DFT results

HfC [Fm-3m, No. 225], (111)[11-2] shear loading, all other σ<sub>ij</sub> = 0 by DFT (r2SCAN) => interatomic distance of the most elongated Hf-C neighbor pair at 0% applied shear strain 2.320 Å, interatomic distance of the most elongated Hf-C neighbor pair at 1.4% applied shear strain 2.328 Å, interatomic distance of the most elongated Hf-C neighbor pair at 3.5% applied shear strain 2.340 Å, interatomic distance of the most elongated Hf-C neighbor pair at 7% applied shear strain 2.362 Å, interatomic distance of the most elongated Hf-C neighbor pair at 10.5% applied shear strain 2.386 Å, interatomic distance of the most elongated Hf-C neighbor pair at 14% applied shear strain 2.413 Å